Calculated properties

According to SevenNet-l3i5 (machine-learned potential), TiPtZn in Cmcm (remark: without LO-TO splitting) has a highest-frequency Γ mode without LO–TO splitting of 238 1/cm. According to rVV10, W2ZrS6 in C2/m, No. 12 (remark: without LO-TO splitting) has a highest-frequency Γ mode without LO–TO splitting of 406 1/cm.